{"formula": "As atom occupying an interfacial Si site in the NiSi2(111)/3C-SiC(111) coincidence structure (both slabs Si-terminated)", "case": "one solute per 1.13 nm² of interface, lattice-matched at 9:13 surface cells with a 13.9° twist, mismatch strain of 2.9% and 2.9% taken up by SiC", "xc": "DFT (r2SCAN)", "remark": "not checked against measurements; an idealized interface, with no sites tried inside the SiC; the conductor would break within itself first", "EFS^seg, bulk NiSi2 substitutional site to NiSi2 fracture surface (negative if bound) [eV]": -1.27}